Computed values

Q: What does DFT (r2SCAN) give for Y2Co2In (Immm, No. 71)?
A: The electronic DOS at the Fermi energy is 0.77 per eV per atom.